crystal; symmetry; system; theory; remark; specific surface energy [J/m²]
(100)-oriented ordered In₀.₅Al₀.₅N surface; Pna2₁, No. 33; t_film = 5.8 Å; PBE+D3(BJ); doubtful: it includes the strain energy of another functional's geometry; 1.90
Co2NiSi6; Immm; (100) surface, 3.8 Å film; PBEsol; -; 1.80
(110)-oriented cubic indium nitride surface; -; t_film = 10.6 Å; PBE+D3; -; 1.51
(100)-oriented ordered Ta₀.₂Nb₀.₈Ru surface; C2/m, No. 12; t_film = 13.2 Å; PBEsol; -; 2.66
alpha′-Ag3In; Pm-3m; (111) surface, 9.8 Å film; PBE; -; 0.60
GaAl2As3; Imm2; (010) surface, 18.3 Å film; LDA; doubtful: it includes the strain energy of another functional's geometry; 0.93
HfTiN2; Pmmn; (010) surface, 8.8 Å film; PBE; -; 1.41
KCaCO3F; P-6m2; (11-20) surface, 10.3 Å film; SevenNet-0 (machine-learned potential); -; 0.43
alpha-cristobalite GeO2; P41212; (001) surface, 7.3 Å film; SevenNet-0 (machine-learned potential); -; 1.35
(112̄0)-oriented ordered Ga₀.₂₅Al₀.₇₅P₀.₂₅As₀.₇₅ surface; R3m, No. 160; t_film = 6.0 Å; PBE; -; 0.75
(110)-oriented SnZnCo₂ surface; P4/mmm, No. 123; t_film = 6.4 Å; MACE-MPA-0 (machine-learned potential); -; 1.04
ZrVN2; R-3m; (10-10) surface, 3.6 Å film; PBEsol; -; 2.18
(010)-oriented Cd₂MgC₃N₆ surface; C2/m, No. 12; t_film = 10.3 Å; LDA; doubtful: it includes the strain energy of another functional's geometry; 0.67
Nb2AsP; Imm2; (010) surface, 5.1 Å film; rev-vdW-DF2; doubtful: it includes the strain energy of another functional's geometry; 2.75
(010)-oriented PtK₂S₂ surface; Immm, No. 71; t_film = 6.9 Å; RPBE; doubtful: it includes the strain energy of another functional's geometry; 0.38
(001)-oriented C49-titanium disilicide surface; -; t_film = 3.6 Å; SevenNet-0 (machine-learned potential); -; 1.66
(112̄0)-oriented ordered In₀.₅Al₀.₅Sb surface; P3m1, No. 156; t_film = 9.1 Å; PET-MAD-S 1.6 (machine-learned potential); -; 0.47
(010)-oriented GeSi₄C surface; Imm2, No. 44; t_film = 5.5 Å; PET-OMat-S (machine-learned potential); -; 1.33
(010)-oriented NiRuSi₂ surface; Pmn2₁, No. 31; t_film = 16.4 Å; PBE; -; 2.68
(010)-oriented VTiO₄ surface; Pmn2₁, No. 31; t_film = 11.1 Å; PBE; -; 0.40
(010)-oriented ordered PtGe₀.₅Si₀.₅ surface; P2₁/m, No. 11; t_film = 7.3 Å; PBEsol; doubtful: it includes the strain energy of another functional's geometry; 1.46
(112̄0)-oriented GaIn₃N₃As surface; P3m1, No. 156; t_film = 5.4 Å; PET-OMat-S (machine-learned potential); -; 0.64
(110)-oriented PbZnPdRu surface; P4mm, No. 99; t_film = 9.1 Å; PBEsol; -; 1.00
Mg2ZnO3; Immm; (001) surface, 18.2 Å film; PBE; -; 1.99
(110)-oriented Pt₂PdCs₂Se₄ surface; Fmmm, No. 69; t_film = 11.4 Å; rVV10; doubtful: it includes the strain energy of another functional's geometry; 0.83
(100)-oriented Pd₂CaSi₂ surface; I4/mmm, No. 139; t_film = 4.2 Å; LDA; doubtful: it includes the strain energy of another functional's geometry; 1.52
CsSi (cesium monosilicide); Cmcm, No. 63; (001) surface, t_film = 7.8 Å; SCAN; doubtful: it includes the strain energy of another functional's geometry; 0.31
(001)-oriented NiCo₂Fe₂ surface; C2/m, No. 12; t_film = 16.4 Å; PET-OMat-S (machine-learned potential); -; 2.63
perovskite YTiO3; Pnma; (100) surface, 11.4 Å film; PBEsol; doubtful: it includes the strain energy of another functional's geometry; 1.38
(001)-oriented orthorhombic sodium tantalate surface; Pnma, No. 62; t_film = 11.1 Å; PBE; -; 0.95
(110)-oriented AgYCs₂F₆ surface; Fm3̄m, No. 225; t_film = 13.3 Å; SevenNet-l3i5 (machine-learned potential); -; 0.23
Li₃As (lithium arsenide); Pm3̄m, No. 221; (111) surface, t_film = 9.1 Å; PBEsol; -; 0.53